| formula | space group | system | theory | reflectance at 589 nm [%] | refractive index at 589 nm | extinction coefficient at 589 nm | refractive index at 193 nm | extinction coefficient at 193 nm |
|---|---|---|---|---|---|---|---|---|
| Ni2Pd2Si | Cmm2 | 2 + 2 superlattice | DFT (PBEsol) | 56.21 | 2.547 | 3.269 | 1.281 | 1.729 |